Simulation summary

With PET-OMat-S+D3(BJ) (machine-learned potential), we obtain for Hf3TiO8 in R-3m (at 15 GPa) an atomic volume of 9.8 Å^3/atom.

With r²SCAN, we obtain for Bi3 Cu2 P1 Si2 in C2 a density ρ of 6.948 g/cm^3, an average nearest-neighbor distance ⟨dNN⟩ of 2.403 Å, a cell length a of 11.94 Å, a unit-cell edge length b of 6.329 Å, a lattice parameter c of 5.627 Å and a β (conventional cell) of 109.0 deg.

Calculations on As2 La4 Nb1 Te1 in P2/m with PET-MAD-S 1.6 (machine-learned potential) yield a lowest Γ-point phonon frequency excluding acoustic modes (imaginary reported as negative) of -104.5 1/cm.

With vdW-DF3-opt1, we obtain for Ba1 Br1 Pb1 in R-3m (on the lattice of BaPbI) a C11 of 30.38 GPa, a C12 of 11.76 GPa, a C13 of -2.16 GPa, a C33 of -9.15 GPa and a C44 of 3.33 GPa.